First-principles data

compound  space group  theory  average volume per atom [Å^3/atom]
tetragonal RhPb4  I422  r²SCAN  26